First-principles data

DFT-HSE06 gives intermetallic W2RuPt9 (P4/mmm) a density of states within about 0.4 eV of the Fermi energy of 0.772 states/eV per atom, a G_VRH of 103.5 GPa, a Young's modulus (Voigt–Reuss–Hill average) of 277.4 GPa, an elastic stiffness coefficient c11 of 391.6 GPa, an elastic stiffness coefficient c12 of 235.8 GPa and an elastic stiffness coefficient c13 of 243.4 GPa.